Crystal	Space group	Method	Result
Rb2WBr5Cl	Fmm2	r2SCAN+U+rVV10	mean Bader charge (Rb) 0.87 e; mean Bader charge (W) 1.89 e; mean Bader charge (Br) -0.60 e; mean Bader charge (Cl) -0.64 e
Sr2ReO3N	Cmcm	DFT (r2SCAN)	mean Bader charge (Sr) 1.58 e; mean Bader charge (Re) 2.26 e; mean Bader charge (O) -1.36 e; mean Bader charge (N) -1.33 e